Calculated properties

Calculations on HfS2 [P-3m1] (1T polytype, in tension along [0001], other stresses relaxed) with r²SCAN+rVV10 yield a bond distance r_Hf–S (bond with the largest elongation, ε$_{tensile}$ = 0%) of 2.540 angstrom, a bond distance r_Hf–S (bond with the largest elongation, ε$_{tensile}$ = 1%) of 2.540 angstrom, a bond distance r_Hf–S (bond with the largest elongation, ε$_{tensile}$ = 2.5%) of 2.541 angstrom, a bond distance r_Hf–S (bond with the largest elongation, ε$_{tensile}$ = 5%) of 2.542 angstrom, a bond distance r_Hf–S (bond with the largest elongation, ε$_{tensile}$ = 7.5%) of 2.542 angstrom and a bond distance r_Hf–S (bond with the largest elongation, ε$_{tensile}$ = 8.8%) of 2.542 angstrom.